Computed values

A substitutional Be impurity at the Sn site (BeSn) in ilmenite cadmium metastannate (1 out of 8) was studied in PBEsol0, where its computed highest occupied to lowest unoccupied eigenvalue gap equals 1.717 eV, its total spin moment per cell equals 2 μ_B and its maximum local spin moment equals 0.597 μ_B.
KLiCdO2 (C2/m) was studied in hybrid DFT (HSE06), where its bulk modulus K equals 54 GPa.
Within DFT (LDA), a (110) surface slab of Rb2MnCu2Te4 (film thickness ~8 Å, plane indexed on the ordered lattice, Se replacing the outermost Te atoms) is found to have a vacuum work function of 4.22 eV.
Ta2NbMoC3 (R3m, no. 160) was studied in DFT (PBEsol), where its DOS within ~0.4 eV of EF equals 0.430 states/eV per atom.
A neutral vacancy on the Cs sublattice (VCs) in cesium magnesium tribromide (P6_3/mmc, no. 194) (pure-element reservoirs, 30-atom supercell) was studied in DFT (PBEsol), where its ΔEf equals 5.00 eV.
The (100) surface of Ga5Al7 (C2/m, no. 12) (19.7 Å thick) was studied in DFT (r2SCAN), where its average nearest-neighbour interatomic distance equals 2.806 Å, its film thickness measured between the outermost atomic centers equals 17.98 Å and its minimum nearest-neighbour distance equals 2.774 Å.
The (110) surface of MnAu2Ga (Fm-3m, no. 225) (8.9 Å thick) was studied in DFT (r2SCAN), where its DOS within ~0.2 eV of EF equals 0.374 states/eV per atom, its spin polarization near the Fermi level equals -30.42 % and its maximum local spin moment equals 4.479 μ_B.
Within mBEEF, HfNbMn2 (Fm-3m, no. 225) is found to have a DOS within ~0.2 eV of EF of 0.683 states/eV per atom, a mean Fermi speed of 4.663 10⁵ m/s, a spin polarization near the Fermi level of -39.55 % and a maximum local spin moment of 0.275 μ_B.